{"formula": "monoclinic YSc3Al2N6", "sg": "P2/m", "case": "neutral vacancy on the aluminum sublattice (VAl), 24-atom cell", "xc": "DFT-r2SCAN", "average outward breathing displacement of the defect's nearest neighbours [angstrom]": 0.253, "maximum atomic displacement in the host lattice [angstrom]": 0.527}